Calculated properties

Task: estimate the PBEsol result for rhombohedral Gd6 O12 Te1 (R-3, rhombohedral).
Answer: unit-cell parameter a 9.865 Å, unit-cell parameter c 9.427 Å, ρ_calc 7.920 g/cc, nearest-neighbor distance averaged over all atoms 2.123 Å and average distance from Gd to its 7 nearest neighbors 2.370 Å